Computed values

According to DFT-r2SCAN, ordered Hf₀.₁₂₅Zr₀.₈₇₅ in Immm (remark: metallic, and in good metals electrons carry most of the heat) has a K/μ of 2.06, a longitudinal wave speed cL of 4.64 km s⁻¹, a transverse acoustic velocity of 2.52 km s⁻¹, a mean acoustic wave velocity of 2.81 km s⁻¹, a Debye temperature of 294 K and a κph,min of 0.66 W/m·K. According to DFT-r2SCAN, SrNi2Ga5 in Immm (remark: metallic, and in good metals electrons carry most of the heat) has a K/μ of 1.55, a longitudinal wave speed cL of 4.71 km s⁻¹, a transverse acoustic velocity of 2.78 km s⁻¹, a mean acoustic wave velocity of 3.08 km s⁻¹, a Debye temperature of 355 K and a κph,min of 0.86 W/m·K. According to DFT-r2SCAN, AuCrSnS3 in Cmcm has a K/μ of 1.97, a longitudinal wave speed cL of 4.13 km s⁻¹, a transverse acoustic velocity of 2.27 km s⁻¹, a mean acoustic wave velocity of 2.53 km s⁻¹, a Debye temperature of 274 K and a κph,min of 0.64 W/m·K. At the DFT-r2SCAN level, Ba₈Bi₄O₁₇ in P1 shows a K/μ of 2.42, a longitudinal wave speed cL of 4.20 km s⁻¹, a transverse acoustic velocity of 2.17 km s⁻¹, a mean acoustic wave velocity of 2.43 km s⁻¹, a Debye temperature of 274 K and a κph,min of 0.68 W/m·K. At the DFT-r2SCAN level, Ca₂InAlO₅ in Cmc2₁ shows a K/μ of 1.65, a longitudinal wave speed cL of 6.36 km s⁻¹, a transverse acoustic velocity of 3.68 km s⁻¹, a mean acoustic wave velocity of 4.09 km s⁻¹, a Debye temperature of 531 K and a κph,min of 1.5 W/m·K. At the DFT-r2SCAN level, CrRh₂Pt in P4/mmm (remark: metallic, and in good metals electrons carry most of the heat) shows a K/μ of 1.70, a longitudinal wave speed cL of 5.56 km s⁻¹, a transverse acoustic velocity of 3.19 km s⁻¹, a mean acoustic wave velocity of 3.54 km s⁻¹, a Debye temperature of 438 K and a κph,min of 1.1 W/m·K. According to r2SCAN+rVV10, La₄N₂SeS₂ in C2/m has a K/μ of 1.80, a longitudinal wave speed cL of 3.73 km s⁻¹, a transverse acoustic velocity of 2.11 km s⁻¹, a mean acoustic wave velocity of 2.35 km s⁻¹, a Debye temperature of 240 K and a κph,min of 0.52 W/m·K. At the DFT-r2SCAN level, Pd₂Pt₆B in Fm3̄m (remark: metallic, and in good metals electrons carry most of the heat) shows a K/μ of 7.52, a longitudinal wave speed cL of 3.96 km s⁻¹, a transverse acoustic velocity of 1.33 km s⁻¹, a mean acoustic wave velocity of 1.51 km s⁻¹, a Debye temperature of 185 K and a κph,min of 0.62 W/m·K.